{"compound": "AlN", "system": "Os replacing Al (OsAl), charge 0, spin 1/2, about Cs symmetry, nucleus: Al with 4 N at 1.85 to 1.89 Å, 3.26 Å from the atom with the most spin, mean of 2 alike", "method": "HSE06", "quadrupole coupling constant CQ(²⁷Al) [MHz]": -2.45, "electric field gradient asymmetry parameter": 0.14, "net unpaired spin inside the atomic Voronoi polyhedron [electrons]": 0.019, "local s-channel spin population (PAW-sphere projection) [electrons]": 0.003, "p-projected spin magnetization within the atom's PAW sphere [electrons]": 0.004, "atomic d spin population ρd (PAW sphere) [electrons]": 0.004}
{"compound": "corundum (Al2O3)", "system": "Rh replacing Al (RhAl), charge +2, spin 1, about C1 symmetry, nucleus: Al with 6 O at 1.81 to 2.03 Å, 2.88 Å from the atom with the most spin", "method": "HSE06", "quadrupole coupling constant CQ(²⁷Al) [MHz]": -3.24, "electric field gradient asymmetry parameter": 0.22, "net unpaired spin inside the atomic Voronoi polyhedron [electrons]": 0.003, "local s-channel spin population (PAW-sphere projection) [electrons]": 0.001, "p-projected spin magnetization within the atom's PAW sphere [electrons]": 0.002}